First-principles data

| formula | case | functional | remark | result |
|---|---|---|---|---|
| OH-terminated amorphous HfO2 (6.7 OH nm⁻²) | reaction O-H* + HfCl4 → O-HfCl3* + HCl at a full inhibitor layer of 1,2,4-triazole (bound by triazole + OH* → C2H2N3* + H2O; 4.2 per nm²), less one molecule per cell,, 10 Pa gas pressure, 1.19 nm² cell | transition-state theory on rev-vdW-DF2//r2SCAN+rVV10 | not checked against measurements; an unconfirmed saddle; one patch of a glass that a learned potential made; other bonds change too; with estimated vibrations | log10 of the net rate per site in s⁻¹ at 150 °C, ignoring competing reactions -1.2; log10 of the net rate per site in s⁻¹ at 250 °C, ignoring competing reactions -0.1; log10 of the net rate per site in s⁻¹ at 350 °C, ignoring competing reactions -0.2 |
| bare TiN(100) surface | reaction Ru(EtCp)(NC4H4) → C11H12NRu* + H* (by C-H scission, on the surface's metal atoms; Ru(EtCp)(NC4H4) = (ethylcyclopentadienyl)(pyrrolyl)ruthenium) at a full inhibitor layer of acetic acid (bound by AcOH → C2H3O2* + ½ H2; 5.6 per nm²), less one molecule per cell,, A = 1.78 nm² per cell | optB88-vdW//r2SCAN+rVV10 | not checked against measurements; from a constrained structure, not a true saddle; its electronic state is in doubt | activation barrier from the adsorbed state 1.68 eV |